Simulation summary

At the r²SCAN+rVV10 level, K₂PtS₂ (011) covered by KCl (110), lattice match 2 shows a work of separation of 0.423 J/m², a shortest distance across of 3.01 Å and an interface dipole of 0.358 eV.
According to r²SCAN+rVV10, AlP (110) covered by MoSe₂ (0001) has a work of separation of 0.256 J/m², a shortest distance across of 3.35 Å and an interface dipole of -0.0368 eV.
According to r²SCAN+rVV10, Mg₂PN₃ (100) covered by Au (111) (remark: this method failed a lab check: work of separation) has a work of separation of 1.14 J/m².
According to r2SCAN meta-GGA, In₄GaN₅ in Cmc2₁ has a formation energy of -0.2 eV per atom.
According to r²SCAN+rVV10 with HSE06 band edges, the single-layer α-In₂Se₃ (tetrahedral In down)/Au (111) interface (remark: this method failed a lab check: a barrier's change between two contacts, against spectra) has an electron barrier of 0.510 eV and a hole barrier of 1.03 eV.
At the r²SCAN+rVV10 level, MgO (100) covered by Pd₂B (101), lattice match 2 shows a shortest distance across of 2.38 Å and an interface dipole of 1.46 eV.
At the derived from HSE06 and from an estimate of the branch point (r²SCAN+rVV10) level, AlTe₂Br₄ in I4/mmm shows a shifted height of the branch point above the conduction-band bottom of 0.40 eV.
At the HSE06 + SOC level, the In₀.₃₇₅Al₀.₆₂₅P₀.₉₃₇₅Sb₀.₀₆₂₅/ZnSeTe (Te content 31.25%) heterojunction, strained to GaAs (110) (remark: this method failed a lab check: barrier for electrons) shows an electron barrier from the first layer into the second of 0.130 eV.
At the r²SCAN+rVV10 level, Pnnm Pd2B(010) on P42/mnm MgSb2O6(100) shows a shortest distance across of 1.32 Å and an interface dipole of -1.83 eV.
According to r²SCAN+rVV10, LiZnP (110) covered by CuInSe₂ (110) has a work of separation of 1.30 J/m², a shortest distance across of 2.27 Å and an interface dipole of 0.785 eV.
At the r2SCAN meta-GGA level, La-doped Cu at 750 K shows a free energy of segregation to grain boundaries of -1.88 eV, a segregation energy at the deepest site of -2.42 eV and a volume added per dissolved atom of 22.4 Å³.
At the r²SCAN+rVV10 level, SrBiO₃ (010) covered by BaZnF₄ (010) shows a work of separation of 0.935 J/m², a shortest distance across of 2.42 Å and an interface dipole of -0.118 eV.
At the r²SCAN+rVV10 with HSE06 band edges level, C2/m CuAl(001) on Fm-3m K2Te(111) (remark: this method failed a lab check: a barrier's change between two metals on one substrate) shows an electron barrier of 0.525 eV and a hole barrier of 2.26 eV.
According to r²SCAN+rVV10, Ag₂BaSnS₄ (001) covered by SrCl₂ (110) has a work of separation of 0.371 J/m², a shortest distance across of 3.00 Å and an interface dipole of -0.702 eV.
At the r²SCAN+rVV10 with HSE06 band edges level, Fm-3m LiCl(100) on F-43m BeS(100), fit 2 shows a valence offset (film less substrate) of -2.75 eV and a conduction offset (film less substrate) of 1.07 eV.
At the r²SCAN+rVV10 with HSE06 band edges level, P-3m1 SnS2(0001) on P212121 BaGeO3(001) shows a valence offset (film less substrate) of -0.359 eV and a conduction offset (film less substrate) of -3.58 eV.
According to r²SCAN+rVV10, P63mc GaN(10-10) on P63/mmc GaS(0001) has a work of separation of 0.367 J/m², a shortest distance across of 3.20 Å and an interface dipole of 0.255 eV.
According to r²SCAN with HSE06 band edges, the Si (111)–PtSi interface has an electron barrier of 0.648 eV and a hole barrier of 0.471 eV. Measurements on PtSi on Si find a Schottky barrier for electrons of 0.84 eV (n-type, typical value) and a Schottky barrier for holes of 0.25 eV (film, (001) face, epitaxial silicide, laterally homogeneous, I/V).
At the r2SCAN meta-GGA level, Sc₂Mg₂Pt in I4/mmm shows a bulk modulus of 65 GPa.
According to r2SCAN meta-GGA, the (110) surface of Hf6Al2O in Fm-3m has a surface energy of 2.0 J/m².
According to r²SCAN+rVV10, I41/amd ZrSiO4(110) on P-31m BaSb2O6(11-20) has a work of separation of 1.43 J/m², a shortest distance across of 1.62 Å and an interface dipole of 0.462 eV.
At the r²SCAN+rVV10 level, Fm-3m Pt(100) on I4/mmm Ca4P2O(001) shows a shortest distance across of 2.46 Å and an interface dipole of 3.48 eV.
According to r²SCAN+rVV10, CdGeAs₂ (100) covered by CaS (100) has a work of separation of 0.639 J/m², a shortest distance across of 2.44 Å and an interface dipole of -0.931 eV.
At the r²SCAN+rVV10 with HSE06 band edges level, Fm-3m MgS(100) on P21/c La2Si2O7(011) shows a valence offset (film less substrate) of 2.32 eV and a conduction offset (film less substrate) of -0.789 eV.
At the r²SCAN+rVV10 level, LiF (100) covered by Co₂FeAl (100) shows a shortest distance across of 2.21 Å and an interface dipole of 1.86 eV.
At the r²SCAN+rVV10 with HSE06 band edges level, the single-layer MoTe₂/Ru (101̄1) interface (remark: this method failed a lab check: a barrier's change between two contacts, against spectra) shows an electron barrier of 0.821 eV and a hole barrier of 0.555 eV.
At the r²SCAN+rVV10 with HSE06 band edges level, the NaF (100)/MgSiN₂ (100) heterojunction shows a valence offset (film less substrate) of -4.93 eV and a conduction offset (film less substrate) of -1.69 eV.
At the r2SCAN meta-GGA level, Sc₃ZrO in P4/mmm shows a volume of 19 Å³ per atom.
At the DFT (PBEsol) level, Be₂GeO₄ in I4̄2d shows a magnetic moment of 0.0 μB per atom.
At the r²SCAN+rVV10 level, bilayer NiPSe3 (remark: this method failed a lab check: work of separation) shows a work of separation of 0.274 J/m².
At the r²SCAN+rVV10 with HSE06 band edges level, Co₂MnSi (111)/CdF₂ (111) (remark: this method failed a lab check: a barrier's change between two metals on one substrate) shows an electron barrier of 0.189 eV and a hole barrier of 5.04 eV.
According to r²SCAN+rVV10 with HSE06 band edges, TiAl (001)/Li₃Sb (111), lattice match 3 (remark: this method failed a lab check: a barrier's change between two metals on one substrate) has an electron barrier of -0.00147 eV and a hole barrier of 1.03 eV.